First-principles data

crystal; symmetry; system; method; remark; result
beta-trisilicon tetranitride; -; complex formed by a Hf dopant on a Si site and interstitial O (Hf_Si–Oᵢ), charge 0, atom: Hf with 5 N at 1.99 to 2.77 Å and 1 O at 2.03 Å, part of the defect; r2SCAN; -; Bader charge of Hf (ground state) 2.33 e
Ag at the Σ5 (310)[001] symmetric tilt grain boundary in bcc Mo; -; 1.27 solute atoms per nm²; r2SCAN; this method missed its lab check; segregation energy from its most stable site in bulk Mo (negative if bound) (most stable site) -0.73 eV
amorphous indium gallium tin oxide (In:Ga:Sn = 4:1:1 in atomic ratio) with interstitial hydrogen; -; 155-atom cell, configuration 4; HSE06 (relaxed in HSE06); "a learned potential made the glass; not checked against measurements; the RPA puts such levels lower in energy"; "transition level below conduction band (+1/-1, between each charge's most stable site, counting only the hydride at -1) -1.26 eV; transition level below conduction band (+1/-1, between each charge's most stable site) -1.04 eV"
amorphous In-Ga mixed oxide with a molar In-to-Ga ratio of 1:5; -; "O atom (bonded to 3 Ga; 3.73 Å from the defect) at an O vacancy holding one H (charge +1; as H on metal; the missing O was bonded to 1 In and 2 Ga; nearest metals Ga at 1.9 Å, Ga at 2.1 Å, In at 2.2 Å, Ga at 3.6 Å and Ga at 3.6 Å)"; LAK on r²SCAN geometries; "such values missed their lab check; a learned potential made the glass"; quadrupole coupling C_Q of ¹⁷O 4.99 MHz
α-quartz silicon(IV) oxide; P3₂21, No. 154; complex formed by a S dopant on an O site and interstitial Cu (S_O–Cuᵢ), energetically preferred configuration in each charge state; HSE06; not checked against measurements; "change in formation energy at a hydrostatic volume change of -1.5% (charge +1, Fermi level at the valence band top) 91 meV; change in formation energy at a hydrostatic volume change of +1.5% (charge +1, Fermi level at the valence band top) -79 meV; change in formation energy at -2% biaxial strain in the (001) plane (charge +1, Fermi level at the valence band top) 244 meV; change in formation energy at +2% biaxial strain in the (001) plane (charge +1, Fermi level at the valence band top) -186 meV; change in formation energy at -1% strain under uniaxial stress along [100] in the most favourable orientation (charge +1, Fermi level at the valence band top) 51 meV; change in formation energy at +1% strain under uniaxial stress along [100] in the most favourable orientation (charge +1, Fermi level at the valence band top) -45 meV"
amorphous InGaZnO_x (In/Ga/Zn molar ratio 1/3/6); -; "Ga atom (bonded to 4 O; 2.53 Å from the defect) at interstitial H (charge -1; as H on metal; nearest metals Zn at 1.6 Å, Zn at 1.8 Å, Ga at 2.5 Å, Zn at 3.1 Å and Zn at 3.3 Å)"; r2SCAN; "not checked against measurements; a learned potential made the glass; usually not the lowest form at this charge; without the cell's charged background, about 0.2 eV higher per unit of positive charge; with the core hole its sign may differ"; "initial-state Ga 1s binding-energy shift (relative to its element's mean in the defect-free film) -0.14 eV; initial-state Ga 1s binding-energy shift (relative to the same atom without the defect) 0.46 eV"
rhombohedral lanthanum aluminium oxide; -; interstitial vanadium, most stable configuration on the diffusion path; r2SCAN; "rough, as the host's stress is far from linear; a rival form or path lies close; not checked against measurements"; "relaxation volume (charge +2, Fermi level at the valence band top) 19.1 Å³; relaxation volume (charge +2, Fermi level at the conduction band bottom) 17.2 Å³"
clean (101) face of TiO₂ in the anatase structure; -; C atom (bonded to 3 H and C) of intact adsorbed EtSH, surface concentration Γ = 0.86 nm⁻²; PBEsol ΔSCF on r²SCAN+rVV10 geometries; not checked against measurements; core-level C 1s binding-energy shift (relative to C bonded to 3 H and C in gaseous EtSH) -0.56 eV
Ru(Me-amd)2(CO)2 adsorbed on Ru(10-15) precovered with 5.9 O per nm²; -; 1.69 nm² cell, Me-amd: N,N'-dimethylacetamidinate; optB88-vdW//rev-vdW-DF2; "the same calculation in rev-vdW-DF2 missed its lab check on clean surfaces; the layer rearranges into a higher form than its reference, and a lower one may exist; the search may have missed a lower arrangement of the layer"; adsorption energy (negative if bound) -3.94 eV
conversion of the ring species cyclo[CCCH₂CH₂CCH(O)CH₂CH₂]* to cyclo[CCCH₂CH₂CH(O)CCH₂CH]* with release of H* onto Ir(100); -; -; r²SCAN+rVV10//rev-vdW-DF2; not checked against measurements; reaction energy (each species adsorbed separately) -0.31 eV
Si-Si bond oxidation by H₂SO₅ in water (silicon cluster model SiHF₂-SiH₃); -; 3 additional explicit water molecules, 1 M preassociated etchant, stepwise oxidation; ωB97M-V/SMD//B3LYP-D4; "this method missed its lab check; in ωB97M-V/SMD it lies below a neighboring minimum, so is no barrier from that side"; Gibbs energy of the first transition state relative to the separated reactants (Si-O forms and H transfer, 25 °C) 46.0 kJ/mol
amorphous In-Ga mixed oxide with a molar In-to-Ga ratio of 1:2; -; "O atom (bonded to 2 In and 1 Ga; 3.86 Å from the defect) at interstitial H (charge +1; as a hydroxyl; nearest metals Ga at 2.4 Å, Ga at 2.5 Å, In at 2.6 Å, Ga at 2.9 Å and In at 3.3 Å)"; r2SCAN; "such values missed their lab check; a learned potential made the glass; includes a lasting rearrangement of the glass"; "quadrupole coupling C_Q of ¹⁷O -4.77 MHz; field-gradient asymmetry η 0.59"